When C2Nb3P2Ti in P3m1 is calculated with HSE06, the ΔHf is -1.04 eV atom⁻¹.
We ran MS1 on Cd3Hg3Se5Te in C2/m (remark: doubtful: it includes the strain energy of another functional's geometry) and found that its ΔHf is -0.22 eV atom⁻¹.
We ran LDA on MoAg7 in I4/mmm (remark: not the ground state; doubtful: it includes the strain energy of another functional's geometry) and found that its ΔHf is 0.40 eV atom⁻¹.
We ran r2SCAN on NaRuS2 in P-3m1 and found that its ΔHf is -0.76 eV atom⁻¹.
When InMoN2 in R-3m is calculated with LDA (remark: doubtful: it includes the strain energy of another functional's geometry), the ΔHf is -0.40 eV atom⁻¹.
We ran mBEEF on Au2InSeS2 in Cc (remark: doubtful: it includes the strain energy of another functional's geometry) and found that its ΔHf is -0.23 eV atom⁻¹.
We ran r2SCAN on BaSrPb4O6 in Amm2 and found that its ΔHf is -1.83 eV atom⁻¹.
When LaZrCo2Ge2 in P-3m1 is calculated with vdW-DF2, the ΔHf is -0.55 eV atom⁻¹.
When C3Nb2Ta2 in C2/m is calculated with PBEsol, the ΔHf is -0.69 eV atom⁻¹.
We ran r2SCAN on Ag2GeHgS2Se2 in Fmm2 and found that its ΔHf is -0.27 eV atom⁻¹.
When Hf3Sn in Cmcm is calculated with r2SCAN, the ΔHf is -0.25 eV atom⁻¹.
We ran LDA on As4In5P in I4/mmm and found that its ΔHf is -0.07 eV atom⁻¹.
We ran PBEsol on Fe8MgV3 in R3m (remark: doubtful) and found that its ΔHf is -0.04 eV atom⁻¹.
When GaIn5Se8 in I-4 is calculated with OFR2 (remark: doubtful: it includes the strain energy of another functional's geometry), the ΔHf is -0.53 eV atom⁻¹.
We ran r2SCAN on Al2As3In in Cm (ordered, space group Cm) and found that its ΔHf is -0.54 eV atom⁻¹.
We ran PBEsol on Ag2AlGaSSe3 in P1 and found that its ΔHf is -0.53 eV atom⁻¹.
When BiPtS in P2_13 is calculated with PET-MAD-S 1.6 (machine-learned potential), the ΔHf is -0.38 eV atom⁻¹.
We ran r2SCAN on Fe8MnNi in P3m1 and found that its ΔHf is 0.15 eV atom⁻¹.
When TaSn2S6 in R-3 is calculated with LDA (remark: doubtful: it includes the strain energy of another functional's geometry), the ΔHf is -0.69 eV atom⁻¹.
We ran PBEsol on FeGeO3 in Cmcm and found that its ΔHf is -1.31 eV atom⁻¹.
When Al7N2P3As2 in R3m is calculated with r2SCAN, the ΔHf is -0.65 eV atom⁻¹.
When TiMoSe4 in Cmm2 is calculated with PET-MAD-S 1.6 (machine-learned potential) (remark: doubtful: it includes the strain energy of another functional's geometry), the ΔHf is -0.91 eV atom⁻¹.
We ran PBEsol+D3(BJ) on CCl6SeSr6 in P4/mmm (remark: doubtful: it includes the strain energy of another functional's geometry) and found that its ΔHf is -1.90 eV atom⁻¹.
We ran AM05 on FeMg4STe4 in I-4 (remark: doubtful: it includes the strain energy of another functional's geometry) and found that its ΔHf is -0.63 eV atom⁻¹.
When Al4Ge2PtSc2 in I4/mmm is calculated with TPSS (remark: doubtful: it includes the strain energy of another functional's geometry), the ΔHf is -0.67 eV atom⁻¹.
We ran LDA on TaMn2AlB4 in Pmmm (remark: doubtful: it includes the strain energy of another functional's geometry) and found that its ΔHf is -0.52 eV atom⁻¹.
When TiSiO4 in Pmmm is calculated with MACE-MPA-0+D3(BJ) (machine-learned potential), the ΔHf is -2.98 eV atom⁻¹.
When Al3Co8Mg4Si in Pm-3m is calculated with HSE06 (remark: doubtful: it includes the strain energy of another functional's geometry), the ΔHf is -0.05 eV atom⁻¹.
When Au2Bi2SbSn in Cm is calculated with PET-OMAD-S (machine-learned potential) (remark: doubtful), the ΔHf is -0.04 eV atom⁻¹.
We ran rVV10 on PdPt2Se6 in P-31m (P-31m site ordering, fraction of unlike pairs = 33%) and found that its ΔHf is -0.32 eV atom⁻¹.
When NiOs2PdSn4Ta4 in I-4 is calculated with HSE06, the ΔHf is -0.33 eV atom⁻¹.
We ran LDA on Zr4ZnC2Bi in P-6m2 and found that its ΔHf is -0.67 eV atom⁻¹.